Computed values

triclinic H2CuFe2As2O10 (space group P-1, triclinic), antimony-for-arsenic substitution, 1 in 4
functional: r2SCAN
remark: not the ground state
net spin moment of the cell: 22 μB
largest spin moment on one atom: 4.048 μB

orthorhombic CsNaTiO3 (space group Cmcm, orthorhombic), hydrogen-for-oxygen substitution (6-fold site), 1 in 18
functional: r²SCAN+D3(BJ)-ATM
net spin moment of the cell: 1 μB
largest spin moment on one atom: 0.637 μB

vacancy-ordered double perovskite cesium hexaiodotellurate(IV), sulfur-for-iodine substitution, 1 in 24
functional: r2SCAN
net spin moment of the cell: 1 μB
largest spin moment on one atom: 0.314 μB

cubic WCrFeAl (space group F-43m, cubic), gallium-for-aluminum substitution, 1 in 8
functional: r²SCAN+rVV10
net spin moment of the cell: 8.05 μB

scheelite-type barium molybdate(VI) (space group I4_1/a, tetragonal), gallium-for-molybdenum substitution, 25% Ga
functional: optB86b-vdW
net spin moment of the cell: 3 μB
largest spin moment on one atom: 0.590 μB

Ca2SnO4 (space group Pbam), Na substituting for Sn, 1 in 4
functional: PBEsol
net spin moment of the cell: 3 μB
largest spin moment on one atom: 0.515 μB

wolframite-type MgMoO4 (space group P2/c), Ag substituting for Mg, 1 in 4
functional: PBEsol
remark: doubtful: the moment doesn't fit the electron count, so bands are partly filled on this k-mesh
net spin moment of the cell: 0.776 μB
largest spin moment on one atom: 0.320 μB

hexagonal SrHOI (space group P6_3mc, hexagonal), neutral hydrogen vacancy, 32-atom cell
functional: r²SCAN+rVV10
net spin moment of the cell: 1 μB
largest spin moment on one atom: 0.870 μB

cubic Ba6ZrS8 (space group Fm-3m, cubic), neutral sulfur vacancy (5-fold site), 30-atom cell
functional: r2SCAN
remark: doubtful: the moment doesn't fit the electron count, so bands are partly filled on this k-mesh
net spin moment of the cell: 1.387 μB
largest spin moment on one atom: 0.138 μB

Ca2YAgSe4 (space group P2/m), As substituting for Se (next to 2 Ag, 3 Ca and 1 Y), 1 in 16
functional: DD-PBE0
remark: doubtful: the run may have ended in a false, metastable or unconverged electronic or spin state
net spin moment of the cell: 0.500 μB
largest spin moment on one atom: 0.119 μB

gamma-GaSe (space group R3m), V substituting for Se (site 2 of 2), 1 in 14
functional: B1WC
net spin moment of the cell: 5 μB
largest spin moment on one atom: 3.123 μB

orthorhombic NiSO4 (nickelous sulfate) (space group Cmcm, orthorhombic), neutral nickel interstitial, 36-atom cell
functional: N12
remark: not the ground state
net spin moment of the cell: 12 μB
largest spin moment on one atom: 1.476 μB